| Crystal | Case | Functional | Remark | Calculated mean energy of the lowest impurity band in the gap above the valence band edge [eV] | Calculated minimum energy of the lowest impurity band in the band gap, measured from the valence band maximum [eV] | Calculated upper edge of the lowest in-gap impurity band above the VBM [eV] | Occupation of the lowest dopant-induced band in the gap [%] | Localisation on the Sb atom of the lowest in-gap impurity band [%] | Sb neighbor projection of the lowest in-gap impurity band [%] |
|---|---|---|---|---|---|---|---|---|---|
| Sb-substituted InGaZnO4 (R3m, 25% of the Ga sublattice, 3.1×10²¹ cm⁻³) | crystalline, separate Ga and Zn layers, periodic dopants (q = 0, site sym. m), undoped r2SCAN cell, w/o SOC | HSE06 on r2SCAN geometries | not checked against measurements | 0.08 | -0.05 | 0.17 | 100 | 0.0 | 44 |